## Mg3Ag2Sn (P4/mmm)
r2SCAN meta-GGA results
reflectance (450 nm): 77 %
reflectance (550 nm): 84 %
reflectance (633 nm): 85 %
reflectance (650 nm): 84 %

## CsW3Cl9 (P-3)
r²SCAN+U+rVV10 results
bulk over shear modulus: 1.56
longitudinal sound speed: 2.50 km/s
transverse sound speed: 1.47 km/s
mean sound speed: 1.63 km/s
Debye temperature: 166 K
minimum lattice thermal conductivity: 0.35 W/(m K)

## triclinic Zn2V3O8 (P1, no. 1)
r²SCAN+U results
elastic constant (C44): 58.1 GPa
elastic constant (C55): 75.8 GPa
elastic constant (C66): 45.3 GPa
elastic constant (C14): 6.9 GPa
elastic constant (C15): -3.4 GPa
elastic constant (C16): -4.6 GPa

## tetragonal La2Ag4Al3Sn (P-4m2, no. 115)
r2SCAN meta-GGA results
nearest neighbours (Ag–Al): 2.55 Å
nearest neighbours (Ag–Sn): 2.75 Å
nearest neighbours (La–Ag): 3.40 Å